Computed values

triclinic Al7GaN4P4 (P1, no. 1) | r²SCAN0 (remark: doubtful: it includes the strain energy of another functional's geometry) | energy of mixing from Ga2NP and Al2NP in the Cm structure 18.87 meV/atom